Cu2SeSO8 [#38] by PBE+U -> electron effective mass 0.83 m₀
SrFeCO2 [P4/mmm], Cr substituting for Fe, 1 in 6 by DFT (PBE) -> density of states within about 0.4 eV of the Fermi energy 0.415 states/eV per atom, spin polarization near the Fermi level 7.92 %, total spin magnetic moment of the cell 8.502 μ_B, largest single-site spin moment (m$_{max}$) 2.318 μ_B
TaZrCu [I4mm, #107] by DFT (PBEsol) -> cell length a 2.880 Å, lattice constant c 12.23 Å
Ga$_{4}$AsN$_{3}$ [P$\bar{4}$3m, #215], germanium dopant on a gallium site, on 1 of 16 sublattice sites by DFT (PBE) (remark: doubtful) -> total spin magnetic moment of the cell 0.059 μ_B, largest single-site spin moment (m$_{max}$) 0.001 μ_B